DFT results

DFT-LDA run on ZrZn3(0001) surface (P63/mmc), 8.6 Å thick (remark: doubtful: it includes the strain energy of another functional's geometry) finished: surface energy per unit area = 1.73 J/m^2
MACE-MPA-0 (machine-learned potential) run on Lu2O3(0001) surface (R-3c), 9.8 Å thick finished: surface energy per unit area = 1.50 J/m^2
DFT-LDA run on Ti2NbSi6 (C222), (001) surface, 6.6 Å film (remark: doubtful: it includes the strain energy of another functional's geometry) finished: surface energy per unit area = 2.31 J/m^2
HSE06 hybrid DFT run on AgCu3(001) surface (Imma), 7.4 Å thick (remark: doubtful: it includes the strain energy of another functional's geometry) finished: surface energy per unit area = 0.95 J/m^2
r2SCAN+D3(BJ) run on Sr2IrO3(100) surface (Immm), 3.6 Å thick finished: surface energy per unit area = 1.20 J/m^2
MS-B86bl run on MgZrSb (I4/mmm), (001) surface, 14.7 Å film (remark: doubtful: it includes the strain energy of another functional's geometry) finished: surface energy per unit area = 0.52 J/m^2
GGA-PBEsol run on LiScPdGe(110) surface (F-43m), 4.4 Å thick finished: surface energy per unit area = 1.31 J/m^2
r2SCAN meta-GGA run on CaNi4Ge6(001) surface (I-42m), 13.1 Å thick finished: surface energy per unit area = 0.68 J/m^2